{"compound": "silicon boron calcium oxide glass (B/(Si+B+Ca) = 0.37, Ca/(Si+B+Ca) = 0.17)", "method": "r2SCAN with HSE06's shift", "remark": "a learned potential made the glass", "calculated Tauc gap [eV]": 7.201, "refractive index at 633 nm": 1.532}
{"compound": "Se-Sb-As-Te glass (31 at.% Sb, 26 at.% As and 11 at.% Te, balance Se)", "method": "r2SCAN with HSE06's shift", "remark": "a learned potential made the glass; this method failed a lab check: Tauc gap, between like materials", "calculated Tauc gap [eV]": 0.806}
{"compound": "amorphous Zr56Zn35Al9 oxide", "method": "r2SCAN with HSE06's shift", "remark": "a learned potential made the glass", "calculated Tauc gap [eV]": 4.982, "refractive index at 633 nm": 2.082}
{"compound": "Se-Sb-Ge glass (27 at.% Sb and 17 at.% Ge, balance Se)", "method": "r2SCAN with HSE06's shift", "remark": "a learned potential made the glass; this method failed a lab check: Tauc gap, between like materials", "calculated Tauc gap [eV]": 1.133}
{"compound": "HfSiON glass (29.4 at.% Hf, 6.9 at.% Si, 45.9 at.% O and 17.8 at.% N)", "method": "r2SCAN with HSE06's shift", "remark": "a learned potential made the glass", "calculated Tauc gap [eV]": 3.907, "refractive index at 633 nm": 2.191}
{"compound": "hafnium yttrium aluminum oxide glass (Y/(Hf+Y+Al) = 0.31, Al/(Hf+Y+Al) = 0.25)", "method": "r2SCAN with HSE06's shift", "remark": "a learned potential made the glass", "calculated Tauc gap [eV]": 5.634, "refractive index at 633 nm": 1.966}
{"compound": "hafnium aluminum zirconium oxide glass (Al/(Hf+Al+Zr) = 0.33, Zr/(Hf+Al+Zr) = 0.16)", "method": "r2SCAN with HSE06's shift", "remark": "a learned potential made the glass", "calculated Tauc gap [eV]": 5.471, "refractive index at 633 nm": 2.016}
{"compound": "lanthanum niobium oxide glass (Nb/(La+Nb) = 0.44)", "method": "r2SCAN with HSE06's shift", "remark": "a learned potential made the glass", "calculated Tauc gap [eV]": 4.667, "refractive index at 633 nm": 2.097}